First-principles data

## amorphous In-Ga-Zn oxide (In:Ga:Zn = 5:1:6), O atom (neighbours Zn at 1.98 Å (which has 5 O), In at 2.19 Å (4 O), In at 2.23 Å (6 O), In at 2.29 Å (5 O); 3.08 Å from the defect) at an O vacancy (charge +1; the missing O was bonded to 2 In and 2 Zn; nearest metals Zn at 2.0 Å, In at 2.0 Å, In at 2.1 Å, Zn at 2.2 Å and Zn at 3.1 Å)
r²SCAN results
remark: not checked against measurements; a learned potential made the glass; it may ionize in a larger cell; this form is never the stable one in HSE06
isotropic component of the ¹⁷O hyperfine tensor: -60.5 MHz
smallest-magnitude principal value of the ¹⁷O hyperfine tensor: -47.9 MHz
¹⁷O hyperfine tensor eigenvalue of second-largest magnitude: -48.1 MHz
principal ¹⁷O HFCC (largest in magnitude): -85.4 MHz

## Ga$_{2}$O$_{3}$ (amorphous), O atom (neighbours Ga at 1.81 Å (which has 4 O), Ga at 1.87 Å (5 O), Ga at 2.01 Å (5 O); 2.74 Å from the defect) at an O vacancy holding one H (charge 0; as H on metal; the missing O was bonded to 2 Ga; nearest metals Ga at 1.2 Å, Ga at 2.2 Å, Ga at 3.2 Å, Ga at 3.5 Å and Ga at 3.5 Å)
r²SCAN results
remark: not checked against measurements; a learned potential made the glass; this form is never the stable one in HSE06
isotropic component of the ¹⁷O hyperfine tensor: -32.3 MHz
smallest-magnitude principal value of the ¹⁷O hyperfine tensor: -26.0 MHz
¹⁷O hyperfine tensor eigenvalue of second-largest magnitude: -26.6 MHz
principal ¹⁷O HFCC (largest in magnitude): -44.3 MHz

## non-crystalline In-Zn oxide of metal composition In:Zn = 2:1, O atom (neighbours In at 2.10 Å (which has 6 O), In at 2.18 Å (6 O), In at 2.23 Å (6 O); 2.8 Å from the defect) at an O vacancy (charge +1; the missing O was bonded to 3 In; nearest metals In at 2.0 Å, In at 2.1 Å, In at 2.9 Å, In at 3.2 Å and In at 3.7 Å)
HSE06 on r2SCAN geometries results
remark: not checked against measurements; a learned potential made the glass; it may ionize in a larger cell; this form is never the stable one in HSE06
isotropic component of the ¹⁷O hyperfine tensor: -70.7 MHz
smallest-magnitude principal value of the ¹⁷O hyperfine tensor: -64.2 MHz
¹⁷O hyperfine tensor eigenvalue of second-largest magnitude: -64.8 MHz
principal ¹⁷O HFCC (largest in magnitude): -83.1 MHz

## non-crystalline In-Ga oxide of metal composition In:Ga = 1:1, O atom (neighbours Ga at 1.87 Å (which has 3 O), Ga at 1.94 Å (5 O), In at 2.27 Å (5 O); 3.38 Å from the defect) at an O vacancy (charge +1; the missing O was bonded to 1 In and 2 Ga; nearest metals Ga at 1.9 Å, Ga at 2.0 Å, In at 2.5 Å, In at 2.9 Å and Ga at 3.2 Å)
HSE06 on r2SCAN geometries results
remark: not checked against measurements; a learned potential made the glass; it may ionize in a larger cell; this form is never the stable one in HSE06
isotropic component of the ¹⁷O hyperfine tensor: -37.1 MHz
smallest-magnitude principal value of the ¹⁷O hyperfine tensor: -25.2 MHz
¹⁷O hyperfine tensor eigenvalue of second-largest magnitude: -25.7 MHz
principal ¹⁷O HFCC (largest in magnitude): -60.5 MHz

## InGaZnO$_{4}$ (amorphous), O atom (neighbours Ga at 1.88 Å (which has 4 O), Zn at 2.03 Å (4 O), In at 2.24 Å (5 O), In at 2.30 Å (5 O); 3.74 Å from the defect) at an O vacancy holding two H (charge +1; as H2; the missing O was bonded to 2 In and 1 Ga; nearest metals In at 2.1 Å, Ga at 2.3 Å, In at 3.0 Å, Ga at 3.7 Å and Ga at 3.8 Å)
LAK on r2SCAN geometries results
remark: not checked against measurements; a learned potential made the glass; it may ionize in a larger cell; this form is never the stable one in HSE06
isotropic component of the ¹⁷O hyperfine tensor: -67.1 MHz
smallest-magnitude principal value of the ¹⁷O hyperfine tensor: -61.1 MHz
¹⁷O hyperfine tensor eigenvalue of second-largest magnitude: -61.2 MHz
principal ¹⁷O HFCC (largest in magnitude): -79.0 MHz

## a-InGaZnO (In:Ga:Zn = 1:2:1), O atom (neighbours Zn at 1.97 Å (which has 4 O), Zn at 2.00 Å (4 O), In at 2.14 Å (4 O), In at 2.21 Å (6 O); 3.53 Å from the defect) at an O vacancy holding one H (charge 0; as H on metal; the missing O was bonded to 2 In, 1 Ga and 1 Zn; nearest metals In at 1.7 Å, Zn at 1.9 Å, Ga at 2.5 Å, In at 2.7 Å and Zn at 3.9 Å)
LAK on r2SCAN geometries results
remark: not checked against measurements; a learned potential made the glass; this form is never the stable one in HSE06
isotropic component of the ¹⁷O hyperfine tensor: -27.7 MHz
smallest-magnitude principal value of the ¹⁷O hyperfine tensor: -22.4 MHz
¹⁷O hyperfine tensor eigenvalue of second-largest magnitude: -22.4 MHz
principal ¹⁷O HFCC (largest in magnitude): -38.4 MHz

## a-InGaZnO (In:Ga:Zn = 3:2:1), O atom (neighbours Ga at 1.83 Å (which has 2 O), Ga at 1.87 Å (4 O), Ga at 1.90 Å (5 O); 2.84 Å from the defect) at an O vacancy holding one H (charge 0; as H on metal; the missing O was bonded to 2 In and 1 Ga; nearest metals Ga at 1.9 Å, In at 2.0 Å, In at 2.3 Å, Ga at 3.3 Å and Zn at 3.4 Å)
r²SCAN results
remark: not checked against measurements; a learned potential made the glass; it may ionize in a larger cell; this form is never the stable one in HSE06
isotropic component of the ¹⁷O hyperfine tensor: -60.4 MHz
smallest-magnitude principal value of the ¹⁷O hyperfine tensor: -47.2 MHz
¹⁷O hyperfine tensor eigenvalue of second-largest magnitude: -47.8 MHz
principal ¹⁷O HFCC (largest in magnitude): -86.3 MHz

## non-crystalline In-Zn oxide of metal composition In:Zn = 1:2, O atom (neighbours Zn at 1.96 Å (which has 4 O), Zn at 2.02 Å (4 O), Zn at 2.02 Å (5 O), In at 2.16 Å (5 O); 2.48 Å from the defect) at interstitial H (charge 0; as H on metal; nearest metals Zn at 1.7 Å, In at 2.1 Å, In at 2.5 Å, Zn at 2.9 Å and Zn at 3.0 Å)
HSE06 on r2SCAN geometries results
remark: a learned potential made the glass; the structure isn't a minimum in HSE06; this form is never the stable one in HSE06
isotropic component of the ¹⁷O hyperfine tensor: -27.8 MHz
smallest-magnitude principal value of the ¹⁷O hyperfine tensor: -2.6 MHz
¹⁷O hyperfine tensor eigenvalue of second-largest magnitude: -2.6 MHz
principal ¹⁷O HFCC (largest in magnitude): -78.3 MHz

## a-InGaZnO (In:Ga:Zn = 10:1:1), O atom (neighbours In at 2.15 Å (which has 5 O), In at 2.16 Å (6 O), In at 2.19 Å (4 O), In at 2.34 Å (6 O); 3.18 Å from the defect) at an O vacancy (charge +1; the missing O was bonded to 4 In; nearest metals In at 2.2 Å, In at 2.2 Å, In at 2.3 Å, In at 2.3 Å and In at 3.4 Å)
LAK on r2SCAN geometries results
remark: not checked against measurements; a learned potential made the glass; it may ionize in a larger cell; this form is never the stable one in HSE06
isotropic component of the ¹⁷O hyperfine tensor: -45.7 MHz
smallest-magnitude principal value of the ¹⁷O hyperfine tensor: -38.0 MHz
¹⁷O hyperfine tensor eigenvalue of second-largest magnitude: -38.3 MHz
principal ¹⁷O HFCC (largest in magnitude): -60.9 MHz

## amorphous In-Ga-Zn oxide (In:Ga:Zn = 3:1:2), O atom (neighbours Ga at 1.82 Å (which has 4 O), Ga at 1.90 Å (5 O), In at 2.40 Å (6 O), In at 2.45 Å (4 O); 2.19 Å from the defect) at an O vacancy (charge +1; the missing O was bonded to 2 In, 1 Ga and 1 Zn; nearest metals In at 1.7 Å, In at 1.9 Å, Ga at 2.2 Å, Zn at 3.0 Å and Ga at 3.4 Å)
r²SCAN results
remark: not checked against measurements; a learned potential made the glass; it may ionize in a larger cell; this form is never the stable one in HSE06
isotropic component of the ¹⁷O hyperfine tensor: -74.0 MHz
smallest-magnitude principal value of the ¹⁷O hyperfine tensor: -60.0 MHz
¹⁷O hyperfine tensor eigenvalue of second-largest magnitude: -61.0 MHz
principal ¹⁷O HFCC (largest in magnitude): -102 MHz

## a-InGaZnO (In:Ga:Zn = 2:3:1), O atom (neighbours Ga at 1.86 Å (which has 4 O), Ga at 1.88 Å (3 O), In at 2.27 Å (6 O); 3.26 Å from the defect) at an O vacancy (charge +1; the missing O was bonded to 2 Ga and 1 Zn; nearest metals Ga at 1.8 Å, Zn at 2.1 Å, Ga at 2.2 Å, Zn at 2.8 Å and Ga at 3.2 Å)
HSE06 on r2SCAN geometries results
remark: not checked against measurements; a learned potential made the glass; it may ionize in a larger cell; this form is never the stable one in HSE06
isotropic component of the ¹⁷O hyperfine tensor: -69.0 MHz
smallest-magnitude principal value of the ¹⁷O hyperfine tensor: -59.0 MHz
¹⁷O hyperfine tensor eigenvalue of second-largest magnitude: -59.4 MHz
principal ¹⁷O HFCC (largest in magnitude): -88.5 MHz

## a-InGaZnO (In:Ga:Zn = 1:1:4), O atom (neighbours Ga at 1.84 Å (which has 4 O), Zn at 1.91 Å (4 O), Zn at 1.98 Å (4 O); 2.44 Å from the defect) at interstitial H (charge 0; as H on metal; nearest metals Zn at 1.7 Å, Zn at 1.8 Å, Ga at 3.1 Å, Ga at 3.2 Å and Zn at 3.7 Å)
HSE06 on r2SCAN geometries results
remark: a learned potential made the glass; the structure isn't a minimum in HSE06; this form is never the stable one in HSE06
isotropic component of the ¹⁷O hyperfine tensor: -33.9 MHz
smallest-magnitude principal value of the ¹⁷O hyperfine tensor: -15.8 MHz
¹⁷O hyperfine tensor eigenvalue of second-largest magnitude: -16.0 MHz
principal ¹⁷O HFCC (largest in magnitude): -70.0 MHz

## a-InGaZnO (In:Ga:Zn = 5:1:3), O atom (neighbours Zn at 1.95 Å (which has 4 O), Zn at 1.96 Å (4 O), Zn at 2.04 Å (5 O), In at 2.32 Å (5 O); 3.3 Å from the defect) at an O vacancy (charge +1; the missing O was bonded to 2 In, 1 Ga and 1 Zn; nearest metals In at 2.1 Å, Zn at 2.3 Å, In at 2.6 Å, In at 3.2 Å and Ga at 3.2 Å)
HSE06 on r2SCAN geometries results
remark: not checked against measurements; a learned potential made the glass; it may ionize in a larger cell; this form is never the stable one in HSE06
isotropic component of the ¹⁷O hyperfine tensor: -73.0 MHz
smallest-magnitude principal value of the ¹⁷O hyperfine tensor: -59.4 MHz
¹⁷O hyperfine tensor eigenvalue of second-largest magnitude: -59.6 MHz
principal ¹⁷O HFCC (largest in magnitude): -99.9 MHz

## amorphous Ga-Zn oxide (Ga:Zn = 1:1), O atom (neighbours Ga at 1.85 Å (which has 4 O), Zn at 1.98 Å (4 O), Zn at 2.05 Å (5 O); H at 2.24 Å; 2.24 Å from the defect) at interstitial H (charge 0; as H on metal; nearest metals Zn at 1.7 Å, Zn at 1.9 Å, Ga at 3.1 Å, Zn at 3.4 Å and Ga at 3.6 Å)
LAK on r2SCAN geometries results
remark: a learned potential made the glass; the structure isn't a minimum in HSE06; this form is never the stable one in HSE06
isotropic component of the ¹⁷O hyperfine tensor: -64.0 MHz
smallest-magnitude principal value of the ¹⁷O hyperfine tensor: -31.0 MHz
¹⁷O hyperfine tensor eigenvalue of second-largest magnitude: -31.0 MHz
principal ¹⁷O HFCC (largest in magnitude): -130 MHz

## amorphous In-Zn oxide (In:Zn = 1:5), O atom (neighbours Zn at 1.90 Å (which has 4 O), Zn at 1.93 Å (4 O), Zn at 2.05 Å (4 O), In at 2.30 Å (5 O); 2.5 Å from the defect) at interstitial H (charge 0; as H on metal; nearest metals Zn at 1.8 Å, In at 2.0 Å, Zn at 2.8 Å, Zn at 2.9 Å and Zn at 3.0 Å)
r²SCAN results
remark: a learned potential made the glass; the structure isn't a minimum in HSE06; this form is never the stable one in HSE06
isotropic component of the ¹⁷O hyperfine tensor: -27.5 MHz
smallest-magnitude principal value of the ¹⁷O hyperfine tensor: -14.6 MHz
¹⁷O hyperfine tensor eigenvalue of second-largest magnitude: -14.7 MHz
principal ¹⁷O HFCC (largest in magnitude): -53.2 MHz

## a-InGaZnO (In:Ga:Zn = 2:1:2), O atom (neighbours Ga at 1.79 Å (which has 4 O), In at 2.10 Å (5 O), In at 2.10 Å (5 O); 2.12 Å from the defect) at an O vacancy (charge +1; the missing O was bonded to 2 In, 1 Ga and 1 Zn; nearest metals Zn at 1.9 Å, In at 2.2 Å, Ga at 2.4 Å, In at 2.6 Å and Zn at 3.1 Å)
LAK on r2SCAN geometries results
remark: not checked against measurements; a learned potential made the glass; it may ionize in a larger cell; this form is never the stable one in HSE06
isotropic component of the ¹⁷O hyperfine tensor: -48.8 MHz
smallest-magnitude principal value of the ¹⁷O hyperfine tensor: -42.1 MHz
¹⁷O hyperfine tensor eigenvalue of second-largest magnitude: -42.4 MHz
principal ¹⁷O HFCC (largest in magnitude): -61.9 MHz

## non-crystalline Ga-Zn oxide of metal composition Ga:Zn = 5:1, O atom (neighbours Ga at 1.88 Å (which has 4 O), Ga at 1.92 Å (3 O), Ga at 1.92 Å (5 O); 2.74 Å from the defect) at an O vacancy (charge +1; the missing O was bonded to 2 Ga and 1 Zn; nearest metals Ga at 1.6 Å, Zn at 2.0 Å, Ga at 2.5 Å, Ga at 2.8 Å and Ga at 3.2 Å)
LAK on r2SCAN geometries results
remark: not checked against measurements; a learned potential made the glass; this form is never the stable one in HSE06
isotropic component of the ¹⁷O hyperfine tensor: -77.7 MHz
smallest-magnitude principal value of the ¹⁷O hyperfine tensor: -67.3 MHz
¹⁷O hyperfine tensor eigenvalue of second-largest magnitude: -67.5 MHz
principal ¹⁷O HFCC (largest in magnitude): -98.3 MHz

## a-InGaZnO (In:Ga:Zn = 1:3:6), O atom (neighbours Ga at 1.90 Å (which has 3 O), Zn at 1.97 Å (4 O), Zn at 2.09 Å (5 O), Zn at 2.20 Å (4 O); 2.43 Å from the defect) at an O vacancy holding one H (charge 0; as H on metal; the missing O was bonded to 1 Ga and 2 Zn; nearest metals Ga at 1.7 Å, Zn at 1.8 Å, Zn at 2.2 Å, Zn at 2.6 Å and Ga at 3.2 Å)
HSE06 on r2SCAN geometries results
remark: not checked against measurements; a learned potential made the glass; this form is never the stable one in HSE06
isotropic component of the ¹⁷O hyperfine tensor: -3.6 MHz
smallest-magnitude principal value of the ¹⁷O hyperfine tensor: 3.2 MHz
¹⁷O hyperfine tensor eigenvalue of second-largest magnitude: 3.3 MHz
principal ¹⁷O HFCC (largest in magnitude): -17.1 MHz

## a-InGaZnO (In:Ga:Zn = 1:4:1), O atom (neighbours Zn at 1.89 Å (which has 4 O), Ga at 2.03 Å (5 O), Ga at 2.29 Å (5 O); H at 0.995 Å; 1.0 Å from the defect) at interstitial H (charge 0; as a hydroxyl; nearest metals Ga at 2.1 Å, Ga at 2.4 Å, Zn at 2.4 Å, Ga at 2.6 Å and Ga at 3.3 Å)
HSE06 on r2SCAN geometries results
remark: not checked against measurements; a learned potential made the glass; it may ionize in a larger cell; this form is never the stable one in HSE06
isotropic component of the ¹⁷O hyperfine tensor: -80.0 MHz
smallest-magnitude principal value of the ¹⁷O hyperfine tensor: -68.0 MHz
¹⁷O hyperfine tensor eigenvalue of second-largest magnitude: -68.0 MHz
principal ¹⁷O HFCC (largest in magnitude): -106 MHz

## a-InGaZnO (In:Ga:Zn = 1:1:2), O atom (neighbours Ga at 1.81 Å (which has 3 O), Zn at 1.99 Å (4 O), In at 2.10 Å (6 O); 2.8 Å from the defect) at an O vacancy (charge +1; the missing O was bonded to 2 Ga and 1 Zn; nearest metals Ga at 1.5 Å, Ga at 1.8 Å, Zn at 2.0 Å, In at 3.2 Å and Zn at 3.2 Å)
r²SCAN results
remark: not checked against measurements; a learned potential made the glass; the structure isn't a minimum in HSE06; this form is never the stable one in HSE06
isotropic component of the ¹⁷O hyperfine tensor: -21.7 MHz
smallest-magnitude principal value of the ¹⁷O hyperfine tensor: -10.1 MHz
¹⁷O hyperfine tensor eigenvalue of second-largest magnitude: -10.8 MHz
principal ¹⁷O HFCC (largest in magnitude): -44.2 MHz

## amorphous Ga-Zn oxide (Ga:Zn = 1:2), O atom (neighbours Zn at 1.90 Å (which has 4 O), Zn at 1.92 Å (4 O), Zn at 2.01 Å (4 O), Zn at 2.08 Å (3 O); 3.35 Å from the defect) at an O vacancy (charge +1; the missing O was bonded to 1 Ga and 2 Zn; nearest metals Zn at 1.7 Å, Ga at 1.9 Å, Zn at 2.5 Å, Zn at 3.4 Å and Zn at 3.4 Å)
LAK on r2SCAN geometries results
remark: not checked against measurements; a learned potential made the glass; this form is never the stable one in HSE06
isotropic component of the ¹⁷O hyperfine tensor: -28.6 MHz
smallest-magnitude principal value of the ¹⁷O hyperfine tensor: -19.9 MHz
¹⁷O hyperfine tensor eigenvalue of second-largest magnitude: -20.1 MHz
principal ¹⁷O HFCC (largest in magnitude): -45.8 MHz

## amorphous In-Ga oxide (In:Ga = 3:1), O atom (neighbours In at 2.06 Å (which has 4 O), In at 2.14 Å (5 O), In at 2.30 Å (6 O), In at 2.41 Å (6 O); 2.82 Å from the defect) at an O vacancy (charge +1; the missing O was bonded to 3 In; nearest metals In at 2.1 Å, In at 2.3 Å, In at 2.4 Å, In at 2.8 Å and Ga at 3.7 Å)
r²SCAN results
remark: not checked against measurements; a learned potential made the glass; it may ionize in a larger cell; this form is never the stable one in HSE06
isotropic component of the ¹⁷O hyperfine tensor: -71.0 MHz
smallest-magnitude principal value of the ¹⁷O hyperfine tensor: -60.0 MHz
¹⁷O hyperfine tensor eigenvalue of second-largest magnitude: -60.0 MHz
principal ¹⁷O HFCC (largest in magnitude): -94.0 MHz

## amorphous In-Ga oxide (In:Ga = 1:5), O atom (neighbours Ga at 1.89 Å (which has 3 O), Ga at 1.91 Å (5 O), In at 2.04 Å (6 O); 3.63 Å from the defect) at an O vacancy holding one H (charge 0; as H on metal; the missing O was bonded to 3 Ga; nearest metals Ga at 1.9 Å, Ga at 1.9 Å, Ga at 2.0 Å, Ga at 3.1 Å and Ga at 3.6 Å)
HSE06 on r2SCAN geometries results
remark: not checked against measurements; a learned potential made the glass; this form is never the stable one in HSE06
isotropic component of the ¹⁷O hyperfine tensor: -66.9 MHz
smallest-magnitude principal value of the ¹⁷O hyperfine tensor: -55.8 MHz
¹⁷O hyperfine tensor eigenvalue of second-largest magnitude: -56.7 MHz
principal ¹⁷O HFCC (largest in magnitude): -88.1 MHz

## non-crystalline Ga-Zn oxide of metal composition Ga:Zn = 1:5, O atom (neighbours Ga at 1.83 Å (which has 3 O), Zn at 1.91 Å (4 O), Zn at 1.95 Å (4 O); 2.39 Å from the defect) at an O vacancy (charge +1; the missing O was bonded to 1 Ga and 3 Zn; nearest metals Ga at 1.7 Å, Zn at 1.8 Å, Zn at 2.8 Å, Zn at 2.8 Å and Zn at 3.1 Å)
r²SCAN results
remark: not checked against measurements; a learned potential made the glass; this form is never the stable one in HSE06
isotropic component of the ¹⁷O hyperfine tensor: -53.9 MHz
smallest-magnitude principal value of the ¹⁷O hyperfine tensor: -43.4 MHz
¹⁷O hyperfine tensor eigenvalue of second-largest magnitude: -43.5 MHz
principal ¹⁷O HFCC (largest in magnitude): -74.9 MHz

## a-InGaZnO (In:Ga:Zn = 1:3:2), O atom (neighbours Ga at 1.84 Å (which has 4 O), Ga at 1.88 Å (3 O), Ga at 2.18 Å (5 O); 2.96 Å from the defect) at an O vacancy (charge +1; the missing O was bonded to 3 Ga; nearest metals Ga at 1.7 Å, Ga at 1.9 Å, Ga at 2.2 Å, Ga at 3.4 Å and Ga at 3.5 Å)
HSE06 on r2SCAN geometries results
remark: not checked against measurements; a learned potential made the glass; this form is never the stable one in HSE06
isotropic component of the ¹⁷O hyperfine tensor: -45.2 MHz
smallest-magnitude principal value of the ¹⁷O hyperfine tensor: -27.0 MHz
¹⁷O hyperfine tensor eigenvalue of second-largest magnitude: -27.1 MHz
principal ¹⁷O HFCC (largest in magnitude): -81.6 MHz

## a-InGaZnO (In:Ga:Zn = 3:1:1), O atom (neighbours Ga at 1.86 Å (which has 4 O), Ga at 1.91 Å (3 O), In at 2.07 Å (5 O); 2.64 Å from the defect) at an O vacancy holding one H (charge 0; as H on metal; the missing O was bonded to 3 In and 1 Ga; nearest metals Ga at 1.6 Å, In at 2.3 Å, In at 2.5 Å, In at 3.6 Å and Ga at 3.8 Å)
r²SCAN results
remark: not checked against measurements; a learned potential made the glass; it may ionize in a larger cell; this form is never the stable one in HSE06
isotropic component of the ¹⁷O hyperfine tensor: -130 MHz
smallest-magnitude principal value of the ¹⁷O hyperfine tensor: -121 MHz
¹⁷O hyperfine tensor eigenvalue of second-largest magnitude: -121 MHz
principal ¹⁷O HFCC (largest in magnitude): -150 MHz

## non-crystalline In-Zn oxide of metal composition In:Zn = 5:1, O atom (neighbours In at 2.14 Å (which has 5 O), In at 2.23 Å (6 O), In at 2.27 Å (6 O), In at 2.34 Å (4 O); 4.75 Å from the defect) at an O vacancy holding one H (charge 0; as H on metal; the missing O was bonded to 3 In and 1 Zn; nearest metals Zn at 2.1 Å, In at 2.1 Å, In at 2.2 Å, In at 2.4 Å and In at 3.4 Å)
LAK on r2SCAN geometries results
remark: not checked against measurements; a learned potential made the glass; it may ionize in a larger cell; this form is never the stable one in HSE06
isotropic component of the ¹⁷O hyperfine tensor: -57.2 MHz
smallest-magnitude principal value of the ¹⁷O hyperfine tensor: -47.7 MHz
¹⁷O hyperfine tensor eigenvalue of second-largest magnitude: -47.8 MHz
principal ¹⁷O HFCC (largest in magnitude): -76.2 MHz

## a-InGaZnO (In:Ga:Zn = 4:2:3), O atom (neighbours In at 2.12 Å (which has 5 O), In at 2.16 Å (4 O), In at 2.22 Å (6 O), In at 2.47 Å (6 O); 2.79 Å from the defect) at an O vacancy (charge +1; the missing O was bonded to 3 In and 1 Zn; nearest metals Zn at 2.0 Å, In at 2.1 Å, In at 2.6 Å, In at 3.1 Å and Zn at 3.6 Å)
r²SCAN results
remark: not checked against measurements; a learned potential made the glass; it may ionize in a larger cell; this form is never the stable one in HSE06
isotropic component of the ¹⁷O hyperfine tensor: -110 MHz
smallest-magnitude principal value of the ¹⁷O hyperfine tensor: -98.0 MHz
¹⁷O hyperfine tensor eigenvalue of second-largest magnitude: -99.0 MHz
principal ¹⁷O HFCC (largest in magnitude): -135 MHz

## non-crystalline Ga-Zn oxide of metal composition Ga:Zn = 2:1, O atom (neighbours Ga at 1.86 Å (which has 4 O), Ga at 1.86 Å (4 O), Ga at 1.99 Å (4 O); 2.73 Å from the defect) at an O vacancy (charge +1; the missing O was bonded to 2 Ga and 1 Zn; nearest metals Zn at 1.6 Å, Ga at 1.7 Å, Ga at 3.1 Å, Ga at 3.3 Å and Ga at 3.3 Å)
HSE06 on r2SCAN geometries results
remark: not checked against measurements; a learned potential made the glass; this form is never the stable one in HSE06
isotropic component of the ¹⁷O hyperfine tensor: -118 MHz
smallest-magnitude principal value of the ¹⁷O hyperfine tensor: -109 MHz
¹⁷O hyperfine tensor eigenvalue of second-largest magnitude: -109 MHz
principal ¹⁷O HFCC (largest in magnitude): -138 MHz